Relaxed structures from a DFT study of atomic N adsorbed on Si-terminated CoSi2(111) precovered with 9.9 N per nm²

They can include metastable forms and reference structures, such as a clean host or a free molecule. Learned potentials proposed many of the starting structures, and made any amorphous part.

A slab (Co36N12Si72), relaxed in rev-vdW-DF2 with the first 54 atoms held:
120
Lattice="11.3475 0 0 -5.6737 9.8272 0 0 0 25" pbc="T T F"
Si 0 2.184 6
Si 3.783 2.184 6
Si 7.565 2.184 6
Si -1.891 5.46 6
Si 1.891 5.46 6
Si 5.674 5.46 6
Si -3.782 8.735 6
Si 0 8.735 6
Si 3.783 8.735 6
Co 1.891 1.092 6.772
Co 5.674 1.092 6.772
Co 9.456 1.092 6.772
Co 0 4.368 6.772
Co 3.783 4.368 6.772
Co 7.565 4.368 6.772
Co -1.891 7.643 6.772
Co 1.891 7.643 6.772
Co 5.674 7.643 6.772
Si 0 0 7.544
Si 3.783 0 7.544
Si 7.565 0 7.544
Si -1.891 3.276 7.544
Si 1.891 3.276 7.544
Si 5.674 3.276 7.544
Si -3.783 6.552 7.544
Si 0 6.552 7.544
Si 3.783 6.552 7.544
Si 1.891 1.092 9.088
Si 5.674 1.092 9.088
Si 9.456 1.092 9.088
Si 0 4.368 9.088
Si 3.783 4.368 9.088
Si 7.565 4.368 9.088
Si -1.891 7.643 9.088
Si 1.891 7.643 9.088
Si 5.674 7.643 9.088
Co 0 0 9.861
Co 3.783 0 9.861
Co 7.565 0 9.861
Co -1.891 3.276 9.861
Co 1.891 3.276 9.861
Co 5.674 3.276 9.861
Co -3.783 6.552 9.861
Co 0 6.552 9.861
Co 3.783 6.552 9.861
Si 0 2.184 10.633
Si 3.783 2.184 10.633
Si 7.565 2.184 10.633
Si -1.891 5.46 10.633
Si 1.891 5.46 10.633
Si 5.674 5.46 10.633
Si -3.782 8.735 10.633
Si 0 8.735 10.633
Si 3.783 8.735 10.633
Si -3.762 6.56 12.147
Si 3.818 6.573 12.14
Si 3.822 0.001 12.185
Si -0.036 0.065 12.167
Si 1.956 3.217 12.165
Si 5.731 3.249 12.22
Si 9.426 3.178 12.195
Si 0.016 6.561 12.168
Si 1.795 9.793 12.2
Co 1.927 5.429 12.824
Co -1.854 5.412 12.885
Co -3.802 8.838 12.89
Co 3.724 8.792 12.891
Co 0.022 2.204 12.969
Co 5.71 5.493 13.046
Co 3.845 2.167 13.138
Co 7.551 2.057 13.291
Co -0.118 8.612 13.292
Si 3.809 4.388 13.637
Si 5.648 7.726 13.613
Si 7.642 4.265 13.733
Si 0.103 4.356 13.651
Si 1.897 7.63 13.679
Si 5.659 0.94 13.786
Si 1.913 1.139 13.806
Si -2.1 7.582 13.766
Si 9.557 1.11 13.925
Si -1.676 5.305 15.045
Si 1.993 5.53 15.015
Si 3.855 8.71 15.097
Si -3.929 8.871 15.136
Si 6.431 5.788 15.164
Si 0.216 2.343 15.251
Si 4.114 2.336 15.318
Si 7.261 2.274 15.634
Co 4.216 5.615 15.59
Si -0.113 8.022 15.662
Co -3.139 6.961 15.943
Co 5.663 7.754 15.942
Co 2.141 7.527 15.968
Co 0.383 4.488 16.12
Co 1.692 1.016 16.222
N 5.588 2.799 16.24
Co 8.034 4.412 16.174
N -0.641 6.338 16.201
Co 10.362 0.689 16.331
N 7.132 0.84 16.707
N 3.029 2.371 16.667
Co 5.298 0.972 16.804
Si -1.573 2.999 16.903
Si 2.466 4.01 16.933
N -0.877 9.034 16.897
Si 5.47 4.356 17.019
Si 2.779 9.641 17.117
Si -2.462 8.604 17.404
Si -1.672 5.604 17.479
Si 4.01 6.93 17.495
N 3.862 5.048 17.563
Si -5.327 9.345 17.685
Si 7.013 6.463 17.828
N 2.705 8.024 17.789
N -0.758 4.199 17.909
N -3.658 9.681 17.942
N 6.762 4.802 18.007
N 5.625 7.553 18.112
N -2.638 6.957 18.18

A slab (Co36N12Si72), relaxed in rev-vdW-DF2 with the first 54 atoms held:
120
Lattice="11.3475 0 0 -5.6737 9.8272 0 0 0 25" pbc="T T F"
Si 0 2.184 6
Si 3.783 2.184 6
Si 7.565 2.184 6
Si -1.891 5.46 6
Si 1.891 5.46 6
Si 5.674 5.46 6
Si -3.782 8.735 6
Si 0 8.735 6
Si 3.783 8.735 6
Co 1.891 1.092 6.772
Co 5.674 1.092 6.772
Co 9.456 1.092 6.772
Co 0 4.368 6.772
Co 3.783 4.368 6.772
Co 7.565 4.368 6.772
Co -1.891 7.643 6.772
Co 1.891 7.643 6.772
Co 5.674 7.643 6.772
Si 0 0 7.544
Si 3.783 0 7.544
Si 7.565 0 7.544
Si -1.891 3.276 7.544
Si 1.891 3.276 7.544
Si 5.674 3.276 7.544
Si -3.783 6.552 7.544
Si 0 6.552 7.544
Si 3.783 6.552 7.544
Si 1.891 1.092 9.088
Si 5.674 1.092 9.088
Si 9.456 1.092 9.088
Si 0 4.368 9.088
Si 3.783 4.368 9.088
Si 7.565 4.368 9.088
Si -1.891 7.643 9.088
Si 1.891 7.643 9.088
Si 5.674 7.643 9.088
Co 0 0 9.861
Co 3.783 0 9.861
Co 7.565 0 9.861
Co -1.891 3.276 9.861
Co 1.891 3.276 9.861
Co 5.674 3.276 9.861
Co -3.783 6.552 9.861
Co 0 6.552 9.861
Co 3.783 6.552 9.861
Si 0 2.184 10.633
Si 3.783 2.184 10.633
Si 7.565 2.184 10.633
Si -1.891 5.46 10.633
Si 1.891 5.46 10.633
Si 5.674 5.46 10.633
Si -3.782 8.735 10.633
Si 0 8.735 10.633
Si 3.783 8.735 10.633
Si 3.834 6.584 12.142
Si 3.822 0.012 12.181
Si -0.004 0.063 12.176
Si 9.411 3.142 12.195
Si 1.949 3.237 12.167
Si 5.726 3.252 12.208
Si -3.751 6.561 12.15
Si -0.003 6.56 12.173
Si 1.803 9.78 12.196
Co 1.93 5.457 12.821
Co -1.865 5.37 12.855
Co -3.76 8.82 12.909
Co 3.746 8.792 12.899
Co 0.022 2.214 12.969
Co 5.727 5.495 13.05
Co 3.841 2.192 13.129
Co 7.545 2.037 13.27
Co -0.128 8.618 13.29
Si 3.809 4.42 13.629
Si 5.661 7.739 13.626
Si 7.633 4.241 13.726
Si 0.093 4.391 13.65
Si 1.895 7.663 13.693
Si 5.646 0.955 13.756
Si 1.917 1.146 13.803
Si -2.07 7.507 13.834
Si 9.561 1.096 13.942
Si -1.802 5.207 15.034
Si 1.986 5.556 15.002
Si 3.836 8.657 15.134
Si -3.901 8.864 15.137
Si 0.196 2.359 15.245
Si 6.421 5.818 15.161
Si 4.125 2.391 15.3
Si 7.253 2.216 15.597
Co 4.188 5.651 15.618
Si -0.163 8.151 15.617
Co 0.27 4.585 16.024
Co -3.062 6.91 15.969
Co 2.047 7.547 15.994
Co 5.706 7.769 15.963
Co 7.905 4.323 16.145
Co 1.685 1.037 16.21
N 5.604 2.865 16.228
Co 10.346 0.718 16.336
N 3.028 2.412 16.642
N 0.087 6.636 16.55
N 7.125 0.848 16.737
Co 5.299 1.069 16.829
N -0.932 9.173 16.835
Si -1.633 3.021 16.879
Si 2.477 4.058 16.924
Si 5.459 4.402 17.046
Si 2.773 9.629 17.115
Si -2.491 8.71 17.348
Si -1.309 5.97 17.36
Si 4.027 6.979 17.522
N 3.867 5.095 17.596
Si -5.344 9.381 17.702
N -0.92 4.349 17.763
Si 7.064 6.478 17.822
N 2.73 8.051 17.852
N -3.682 9.747 17.949
N 6.801 4.815 17.991
N -2.575 7.048 18.082
N 5.671 7.574 18.121

A slab (Co36N12Si72), relaxed in rev-vdW-DF2 with the first 54 atoms held:
120
Lattice="11.3475 0 0 -5.6737 9.8272 0 0 0 25" pbc="T T F"
Si 0 2.184 6
Si 3.783 2.184 6
Si 7.565 2.184 6
Si -1.891 5.46 6
Si 1.891 5.46 6
Si 5.674 5.46 6
Si -3.782 8.735 6
Si 0 8.735 6
Si 3.783 8.735 6
Co 1.891 1.092 6.772
Co 5.674 1.092 6.772
Co 9.456 1.092 6.772
Co 0 4.368 6.772
Co 3.783 4.368 6.772
Co 7.565 4.368 6.772
Co -1.891 7.643 6.772
Co 1.891 7.643 6.772
Co 5.674 7.643 6.772
Si 0 0 7.544
Si 3.783 0 7.544
Si 7.565 0 7.544
Si -1.891 3.276 7.544
Si 1.891 3.276 7.544
Si 5.674 3.276 7.544
Si -3.783 6.552 7.544
Si 0 6.552 7.544
Si 3.783 6.552 7.544
Si 1.891 1.092 9.088
Si 5.674 1.092 9.088
Si 9.456 1.092 9.088
Si 0 4.368 9.088
Si 3.783 4.368 9.088
Si 7.565 4.368 9.088
Si -1.891 7.643 9.088
Si 1.891 7.643 9.088
Si 5.674 7.643 9.088
Co 0 0 9.861
Co 3.783 0 9.861
Co 7.565 0 9.861
Co -1.891 3.276 9.861
Co 1.891 3.276 9.861
Co 5.674 3.276 9.861
Co -3.783 6.552 9.861
Co 0 6.552 9.861
Co 3.783 6.552 9.861
Si 0 2.184 10.633
Si 3.783 2.184 10.633
Si 7.565 2.184 10.633
Si -1.891 5.46 10.633
Si 1.891 5.46 10.633
Si 5.674 5.46 10.633
Si -3.782 8.735 10.633
Si 0 8.735 10.633
Si 3.783 8.735 10.633
Si 0.031 6.521 12.149
Si -3.775 6.563 12.137
Si 3.834 0.031 12.193
Si -0.034 0.089 12.171
Si 9.392 3.149 12.204
Si 1.986 3.239 12.189
Si 5.732 3.248 12.239
Si 3.851 6.578 12.16
Si 1.806 9.803 12.202
Co -1.868 5.38 12.815
Co 1.97 5.447 12.823
Co 3.751 8.803 12.903
Co -3.789 8.88 12.892
Co 0.017 2.236 12.963
Co 5.751 5.513 13.095
Co -0.103 8.596 13.138
Co 3.878 2.174 13.209
Co 7.54 2.037 13.338
Si 0.102 4.412 13.636
Si 5.668 7.773 13.626
Si 3.852 4.374 13.706
Si -2.083 7.556 13.688
Si 1.893 7.678 13.69
Si 5.648 0.903 13.828
Si 1.923 1.217 13.826
Si 7.662 4.231 13.792
Si 9.565 1.103 13.962
Si -1.77 5.349 14.972
Si 2.029 5.582 14.994
Si 3.871 8.645 15.14
Si -3.885 8.996 15.13
Si 0.162 2.404 15.249
Si 6.519 5.926 15.152
Si -0.426 8.121 15.45
Si 4.178 1.975 15.645
Co 4.296 5.751 15.564
Si 7.15 1.96 15.808
Co -2.877 7.154 15.891
Co 0.25 4.66 15.972
Co 2.056 7.538 15.992
Co 5.781 7.839 15.974
Co 1.673 1.129 16.239
N 5.615 2.756 16.349
Co 7.962 4.731 16.272
Co 10.438 0.671 16.397
N 0.134 6.78 16.526
Co 5.268 0.142 16.584
N 2.906 2.571 16.621
N 8.296 2.936 16.599
N 7.118 0.415 16.67
Si 2.501 4.18 16.909
Si 5.571 4.364 17.003
Si -1.465 2.858 17.124
Si 2.902 9.544 17.205
Si -1.27 6.091 17.325
Si -2.287 9.053 17.419
N 3.987 5.117 17.514
Si 4.164 6.959 17.527
N -0.961 4.442 17.675
Si 7.197 6.618 17.762
Si -5.289 9.407 17.755
N 2.822 7.945 17.868
N 1.996 0.053 17.976
N 6.84 4.977 17.974
N -2.467 7.268 18.015
N 5.776 7.632 18.131

A slab (Co36N12Si72), relaxed in rev-vdW-DF2 with the first 54 atoms held:
120
Lattice="11.3475 0 0 -5.6737 9.8272 0 0 0 25" pbc="T T F"
Si 0 2.184 6
Si 3.783 2.184 6
Si 7.565 2.184 6
Si -1.891 5.46 6
Si 1.891 5.46 6
Si 5.674 5.46 6
Si -3.782 8.735 6
Si 0 8.735 6
Si 3.783 8.735 6
Co 1.891 1.092 6.772
Co 5.674 1.092 6.772
Co 9.456 1.092 6.772
Co 0 4.368 6.772
Co 3.783 4.368 6.772
Co 7.565 4.368 6.772
Co -1.891 7.643 6.772
Co 1.891 7.643 6.772
Co 5.674 7.643 6.772
Si 0 0 7.544
Si 3.783 0 7.544
Si 7.565 0 7.544
Si -1.891 3.276 7.544
Si 1.891 3.276 7.544
Si 5.674 3.276 7.544
Si -3.783 6.552 7.544
Si 0 6.552 7.544
Si 3.783 6.552 7.544
Si 1.891 1.092 9.088
Si 5.674 1.092 9.088
Si 9.456 1.092 9.088
Si 0 4.368 9.088
Si 3.783 4.368 9.088
Si 7.565 4.368 9.088
Si -1.891 7.643 9.088
Si 1.891 7.643 9.088
Si 5.674 7.643 9.088
Co 0 0 9.861
Co 3.783 0 9.861
Co 7.565 0 9.861
Co -1.891 3.276 9.861
Co 1.891 3.276 9.861
Co 5.674 3.276 9.861
Co -3.783 6.552 9.861
Co 0 6.552 9.861
Co 3.783 6.552 9.861
Si 0 2.184 10.633
Si 3.783 2.184 10.633
Si 7.565 2.184 10.633
Si -1.891 5.46 10.633
Si 1.891 5.46 10.633
Si 5.674 5.46 10.633
Si -3.782 8.735 10.633
Si 0 8.735 10.633
Si 3.783 8.735 10.633
Si 3.834 6.584 12.142
Si 3.822 0.012 12.181
Si -0.003 0.063 12.176
Si 9.411 3.142 12.195
Si 1.949 3.237 12.167
Si 5.726 3.252 12.208
Si -3.751 6.561 12.15
Si -0.003 6.56 12.173
Si 1.803 9.78 12.196
Co 1.931 5.457 12.821
Co -1.864 5.37 12.855
Co -3.76 8.82 12.909
Co 3.746 8.792 12.899
Co 0.023 2.214 12.969
Co 3.841 2.192 13.13
Co 5.727 5.495 13.05
Co 7.545 2.037 13.269
Co -0.128 8.618 13.29
Si 3.81 4.42 13.629
Si 5.661 7.74 13.626
Si 7.633 4.241 13.726
Si 0.093 4.392 13.65
Si 1.896 7.663 13.694
Si 5.646 0.955 13.756
Si 1.918 1.146 13.803
Si -2.07 7.507 13.834
Si 9.562 1.096 13.942
Si -1.801 5.206 15.034
Si 1.986 5.556 15.002
Si 3.837 8.657 15.134
Si -3.9 8.864 15.137
Si 0.197 2.359 15.245
Si 6.422 5.818 15.162
Si 4.125 2.39 15.301
Si 7.253 2.216 15.597
Co 4.189 5.651 15.618
Si -0.162 8.15 15.617
Co 0.27 4.586 16.024
Co -3.062 6.91 15.969
Co 2.048 7.547 15.995
Co 5.706 7.769 15.963
Co 7.906 4.323 16.145
Co 1.686 1.037 16.21
N 5.604 2.865 16.228
Co 10.346 0.719 16.337
N 3.028 2.413 16.642
N 0.087 6.636 16.55
N 7.125 0.848 16.736
Co 5.299 1.069 16.829
N -0.93 9.172 16.836
Si -1.632 3.021 16.879
Si 2.477 4.059 16.924
Si 5.46 4.403 17.046
Si 2.773 9.629 17.115
Si -2.491 8.71 17.348
Si -1.309 5.97 17.36
Si 4.028 6.98 17.522
N 3.868 5.095 17.595
Si -5.343 9.381 17.702
N -0.919 4.349 17.763
Si 7.064 6.478 17.822
N 2.731 8.052 17.852
N -3.682 9.747 17.949
N 6.801 4.816 17.991
N -2.575 7.048 18.083
N 5.671 7.574 18.121

A slab (Co36N11Si72), relaxed in rev-vdW-DF2 with the first 54 atoms held:
119
Lattice="11.3475 0 0 -5.6737 9.8272 0 0 0 25" pbc="T T F"
Si 0 2.184 6
Si 3.783 2.184 6
Si 7.565 2.184 6
Si -1.891 5.46 6
Si 1.891 5.46 6
Si 5.674 5.46 6
Si -3.782 8.735 6
Si 0 8.735 6
Si 3.783 8.735 6
Co 1.891 1.092 6.772
Co 5.674 1.092 6.772
Co 9.456 1.092 6.772
Co 0 4.368 6.772
Co 3.783 4.368 6.772
Co 7.565 4.368 6.772
Co -1.891 7.643 6.772
Co 1.891 7.643 6.772
Co 5.674 7.643 6.772
Si 0 0 7.544
Si 3.783 0 7.544
Si 7.565 0 7.544
Si -1.891 3.276 7.544
Si 1.891 3.276 7.544
Si 5.674 3.276 7.544
Si -3.783 6.552 7.544
Si 0 6.552 7.544
Si 3.783 6.552 7.544
Si 1.891 1.092 9.088
Si 5.674 1.092 9.088
Si 9.456 1.092 9.088
Si 0 4.368 9.088
Si 3.783 4.368 9.088
Si 7.565 4.368 9.088
Si -1.891 7.643 9.088
Si 1.891 7.643 9.088
Si 5.674 7.643 9.088
Co 0 0 9.861
Co 3.783 0 9.861
Co 7.565 0 9.861
Co -1.891 3.276 9.861
Co 1.891 3.276 9.861
Co 5.674 3.276 9.861
Co -3.783 6.552 9.861
Co 0 6.552 9.861
Co 3.783 6.552 9.861
Si 0 2.184 10.633
Si 3.783 2.184 10.633
Si 7.565 2.184 10.633
Si -1.891 5.46 10.633
Si 1.891 5.46 10.633
Si 5.674 5.46 10.633
Si -3.782 8.735 10.633
Si 0 8.735 10.633
Si 3.783 8.735 10.633
Si -3.772 6.543 12.139
Si 3.811 6.588 12.143
Si 3.813 0.012 12.175
Si 11.303 0.063 12.155
Si 1.965 3.238 12.156
Si 9.448 3.157 12.205
Si 5.717 3.254 12.229
Si 0.012 6.548 12.171
Si 1.796 9.8 12.193
Co 1.929 5.445 12.833
Co -1.858 5.388 12.879
Co -3.813 8.829 12.863
Co 3.72 8.816 12.909
Co 0.06 2.184 13.006
Co 5.697 5.51 13.05
Co 3.832 2.17 13.182
Co -0.131 8.624 13.243
Co 7.554 2.068 13.295
Si 5.64 7.739 13.612
Si 1.93 1.106 13.729
Si 0.13 4.337 13.658
Si 7.627 4.279 13.73
Si 3.805 4.394 13.667
Si -2.1 7.565 13.692
Si 1.887 7.644 13.67
Si 5.664 0.955 13.755
Si 9.561 1.142 13.958
Si -1.644 5.173 15.029
Si 1.97 5.532 15.037
Si 3.861 8.723 15.12
Si -3.862 8.866 15.088
Si 6.439 5.825 15.153
Si 0.292 2.254 15.324
Si 4.064 2.274 15.372
Si 7.214 2.325 15.647
Co 4.211 5.699 15.594
Si -0.107 8.071 15.591
Co -3.008 6.989 15.897
Co 5.737 7.814 15.947
Co 2.114 7.534 15.96
Co 0.391 4.396 16.114
N -0.983 6.521 16.072
Co 7.987 4.462 16.18
Co 10.251 0.801 16.346
N 5.533 2.841 16.255
Co 1.653 0.717 16.521
N 7.101 0.896 16.731
N 2.96 2.295 16.726
N -0.829 9.095 16.836
Co 5.291 1.015 16.864
Si -1.616 3.119 16.881
Si 2.432 3.957 16.968
Si 5.449 4.412 16.999
Si 2.722 9.651 17.113
Si -2.505 8.849 17.232
N 3.825 5.041 17.548
Si -1.753 5.703 17.476
Si 3.939 6.933 17.479
Si 6.944 6.569 17.779
N 2.649 8.032 17.786
Si 5.778 9.446 17.762
N -0.791 4.322 17.902
N 6.725 4.907 17.995
N -2.755 7.161 18.054
N 5.546 7.624 18.085
